Computed values

## triclinic Na₂W₄O₁₃ (space group #2)
r2SCAN+rVV10 results
bulk modulus: 68 GPa

## orthorhombic IrPSe (space group #29)
HSE06+D3 results
ΔE_f: -0.92 eV/atom

## A15 Cr₃Si, no spin
r2SCAN meta-GGA results
shear modulus μ: 170 GPa
tensile modulus: 422 GPa
expt.: Cr3Si (Pm-3n): shear modulus = 137 GPa, Young's modulus = 351 GPa

## triclinic MnCrO₃ (space group #2), transition: Néel
r2SCAN fit to orders, Monte Carlo results
T_N (fit to magnetic configurations): 179 K